Calculated properties

| Crystal | Symmetry | System | Method | Remark | Surface energy [J/m²] | lab value |
|---|---|---|---|---|---|---|
| WMoSi4 | P21/m | (010) surface, 4.6 Å film | r2SCAN | doubtful: it includes the strain energy of another functional's geometry | 2.30 | - |
| ordered PtGe0.5Si0.5 | P21/m, No. 11 | (010) surface plane, 3.6 Å slab | PBEsol | - | 1.15 | - |
| NbW2Mo2 | Fmmm, No. 69 | (010) surface plane, 6.7 Å slab | PBE | doubtful: it includes the strain energy of another functional's geometry | 2.95 | - |
| ordered PbS0.6Te0.4 | R-3m, No. 166 | (11-20) surface plane, 6.5 Å slab | MACE-MPA-0 (machine-learned potential) | - | 0.38 | - |
| AgCuAl2 | P4mm, No. 99 | (110) surface plane, 7.9 Å slab | PBE | doubtful: it includes the strain energy of another functional's geometry | 0.96 | - |
| 2H-aluminum nitride | - | (10-10) surface plane, 5.4 Å slab | r2SCAN+D3(BJ) | doubtful: it includes the strain energy of another functional's geometry | 2.47 | - |
| NiCu | P-6m2, No. 187 | (11-20) surface plane, 4.9 Å slab | r2SCAN | doubtful: it includes the strain energy of another functional's geometry | 2.16 | - |
| ordered K0.5Na0.5F | R-3m, No. 166 | (11-20) surface plane, 8.7 Å slab | LDA | doubtful: it includes the strain energy of another functional's geometry | 0.57 | - |
| PtCu4 | Immm, No. 71 | (001) surface plane, 6.6 Å slab | MEAM (force field) | - | 1.36 | - |
| GaSnTe2 | P4/mmm, No. 123 | (110) surface plane, 6.1 Å slab | PBEsol | - | 0.19 | - |
| Ca2SbBr | P-6m2, No. 187 | (11-20) surface plane, 7.9 Å slab | PBEsol | - | 0.32 | - |
| delta-hafnium nitride | - | (001) surface plane, 9.0 Å slab | PBEsol | - | 1.79 | - |
| platinum (Pt) | Fm-3m, No. 225 | (001) surface plane, 3.9 Å slab | MACE-MPA-0 (machine-learned potential) | - | 1.91 | Pt (Fm-3m): mean surface energy 2.28 J/m² (at the melting point) |
| AgAl | R-3m, No. 166 | (10-11) surface plane, 5.1 Å slab | PET-MAD-S 1.6 (machine-learned potential) | - | 0.94 | - |
| InGaNAs | R3m, No. 160 | (11-20) surface plane, 3.7 Å slab | PET-OMat-S (machine-learned potential) | doubtful: the cell's symmetry or starting geometry may have kept it from a lower structure | -0.01 | - |
| wurtzite beryllium selenide | - | (11-20) surface plane, 14.6 Å slab | PBE | - | 0.43 | - |
| RbAsF6 | R-3 | (11-20) surface, 3.9 Å film | PBE | - | 0.08 | - |
| W3GeSi5 | Fmm2, No. 42 | (010) surface plane, 13.7 Å slab | MACE-MPA-0 (machine-learned potential) | - | 2.00 | - |
| yuanjiangite (AuSn) | - | (10-10) surface plane, 15.3 Å slab | PET-OMAD-S (machine-learned potential) | - | 0.66 | - |
| ordered NiGe0.5Si0.5 | Pmn21, No. 31 | (100) surface plane, 10.2 Å slab | SevenNet-0 (machine-learned potential) | - | 1.26 | - |
| Cu4OS | P-43m, No. 215 | (110) surface plane, 9.6 Å slab | LAK | doubtful: it includes the strain energy of another functional's geometry | 0.82 | - |
| TiTaSi4 | C2/m | (100) surface, 13.6 Å film | PET-OMAD-S (machine-learned potential) | - | 1.45 | - |
| HfPdAl | F-43m, No. 216 | (110) surface plane, 8.7 Å slab | AM05 | doubtful: it includes the strain energy of another functional's geometry | 1.78 | - |
| ordered Ga0.75Al0.25P0.25As0.75 | R3m, No. 160 | (11-20) surface plane, 9.9 Å slab | LDA | doubtful: it includes the strain energy of another functional's geometry | 0.87 | - |